{"compound": "MnAl", "space_group": "P4/mmm", "method": "r²SCAN", "net magnetization [μ_B/atom]": 1.62}